Crystal	Case	Method	Remark	Result
formation of Cu(SiCl$_2$I) from CuI and SiCl$_2$ via gas-phase insertion	-	PBE0-D3(BJ)//ωB97X-D3(BJ)	the same calculation in ωB97M-V missed its lab check on activation energies	transition-state enthalpy at 298 K (relative to the separated reactants, singlet path, step 2 of 2) -116.9 kJ/mol
exchange reaction MoH(O)$_2$Br(g) + AlH$_3$(g) → MoH$_2$(O)$_2$(g) + AlH$_2$Br(g)	-	ωB97M-V//ωB97X-D3(BJ)	not checked against measurements	transition-state enthalpy at 298 K (relative to the separated reactants, singlet path, step 2 of 2) -135.5 kJ/mol
gas-phase oxidative addition of Si$_2$H$_6$ to MoI$_4$ to form Mo(SiH$_3$)$_2$I$_4$	-	r²SCAN-D4//ωB97X-D3(BJ) (ωB97X-V for some structures)	the same calculation in ωB97M-V missed its lab check on activation energies; DFT didn't confirm the whole path; spin-contaminated	transition-state enthalpy at 298 K (relative to the separated reactants, singlet path, step 1 of 2) 38.3 kJ/mol
exchange reaction MoOF$_4$(g) + SiH$_2$I$_2$(g) → MoOF$_3$I(g) + SiH$_2$FI(g)	-	PW6B95-D3(BJ)//ωB97X-D3(BJ)	not checked against measurements; part of the path wasn't followed, so the barrier may be higher	transition-state enthalpy at 298 K (relative to the separated reactants, singlet path) 36.5 kJ/mol
exchange reaction BBr$_3$(g) + TiCl$_4$(g) → BBr$_2$Cl(g) + TiBrCl$_3$(g)	-	CCSD(T)//ωB97X-D3(BJ)	not checked against measurements; its basis overbinds saddles with such heavy atoms, so the barrier is probably too low	transition-state enthalpy at 298 K (relative to the separated reactants, singlet path, step 1 of 2) 33.5 kJ/mol
exchange reaction ReF$_6$(g) + BH$_3$(g) → ReHF$_5$(g) + BH$_2$F(g)	-	PW6B95-D3(BJ)//ωB97X-D3(BJ)	not checked against measurements; strong spin-orbit coupling is left out	transition-state enthalpy at 298 K (relative to the separated reactants, doublet path, step 1 of 2) 23.2 kJ/mol
gas-phase ligand exchange Ru(C2H5)Cp(CO)2 + Al(CH3)3 → Ru(C2H5)(CH3)(CO)2 + Al(CH3)2Cp	-	ωB97M-V//ωB97X-D3(BJ) (ωB97X-V for some structures)	not checked against measurements; DFT didn't confirm the whole path	transition-state enthalpy at 298 K (relative to the separated reactants, singlet path, step 1 of 2) 112.0 kJ/mol
gas-phase addition MoO2(acac)2 + BH3 → MoH(O)(BH2O)(acac)2	acac: acetylacetonate	ωB97M-V//ωB97X-D3(BJ)	not checked against measurements	transition-state enthalpy at 298 K (relative to the separated reactants, singlet path, step 1 of 2) -34.2 kJ/mol